Computed values

We ran HSE06 on β-platinum(II) iodide (010) (12.8 Å thick) and found that its calculated E$_{g}$ is 1.1 eV.
We ran PET-OMAD-S (machine-learned potential) on Pb6TeSe2S3 [C2/m] and found that its bulk modulus K is 48 GPa.
When a neutral V vacancy in V2H [I41/amd] (24-atom cell) is calculated with AM05, the D(E) averaged from about 0.4 eV below to about 0.4 eV above E$_{F}$ is 0.769 states/eV per atom.
When the neutral $\mathrm{Hf_{Ti}}$ defect (site 1 of 2) in ordered Hf$_{0.25}$Zr$_{0.25}$Ti$_{0.5}$O$_{2}$ [P2, #3] (vs. pure elements, 24 atoms/cell) is calculated with optB88-vdW (remark: doubtful: it includes the strain energy of another functional's geometry), the formation energy is -0.9 eV.